crystal	symmetry	method	density of states within about 0.2 eV of the Fermi level [states/eV per atom]	mean Fermi velocity [10⁵ m/s]	shear modulus (Hill average) [GPa]	Young's modulus (Hill average) [GPa]	elastic constant C11 [GPa]	elastic constant C12 [GPa]
fluorite-type PtSn₂	Fm3̄m	optB86b-vdW	0.359	8.831	24.05	66.75	141.2	78.00